Computed values

| formula | symmetry | system | theory | result |
|---|---|---|---|---|
| Ge$_{2}$Sc$_{2}$Te$_{5}$ | P$\bar{3}$m1, #164 | -2.4% isotropic strain within the (0001) plane | rVV10 | a 4.133 Å; c-axis lattice parameter 17.55 Å; D$_{calc}$ 5.583 g cm⁻³; mean NN distance 2.933 Å; shortest Ge–neighbor distance in the first coordination shell 2.990 Å; longest center-to-vertex distance in the Ge coordination polyhedron 3.014 Å |
| CsCl-type thorium monoantimonide | - | - | r2SCAN | a 3.864 Å; D$_{calc}$ 10.18 g cm⁻³; mean NN distance 3.347 Å |